Computed values

| crystal | symmetry | system | experimental value | method | result |
|---|---|---|---|---|---|
| Mg2MnF6 | P42/mnm, tetragonal | temperature: 300 | - | Boltzmann equation in PET-OMat, on a structure that the potential relaxed and DFT didn't | mean width of the phonons, as a share of their frequency, at 300 K by the Boltzmann equation in a learned potential 1.96 %; share of the lattice thermal conductivity that is tunnelling between modes at 300 K by the Boltzmann equation in a learned potential 9.31 %; share of the heat-carrying phonons' scattering that is by four-phonon collisions at 300 K by the Boltzmann equation in a learned potential 8.9 %; free path beyond which half of the heat is carried at 300 K by the Boltzmann equation in a learned potential 13.8 nm |
| KBa7Fe2Ti3Nb3O24 | P3m1 | - | - | r²SCAN+U | formation energy -3.09 eV per atom |
| alpha-AlF3 | - | temperature: 300 | AlF3 (phase not stated): thermal conductivity = 0.31 W/(m K) (cross-plane, 0.194-0.544 um film on sapphire) | Boltzmann equation in PET-MAD, on a structure that the potential relaxed and DFT didn't | share of the lattice thermal conductivity that is tunnelling between modes at 300 K by the Boltzmann equation in a learned potential 2.94 %; share of the heat-carrying phonons' scattering that is by four-phonon collisions at 300 K by the Boltzmann equation in a learned potential 8.2 %; free path beyond which half of the heat is carried at 300 K by the Boltzmann equation in a learned potential 11.9 nm; lattice thermal conductivity along a at 300 K by the Boltzmann equation in a learned potential 17.13 W/(m K); lattice thermal conductivity along b at 300 K by the Boltzmann equation in a learned potential 17.13 W/(m K); lattice thermal conductivity along c at 300 K by the Boltzmann equation in a learned potential 23.76 W/(m K) |
| ordered Zr0.5Ti0.5RuRhAl | R-3m, rhombohedral | - | - | HSE | formation energy -1.19 eV per atom |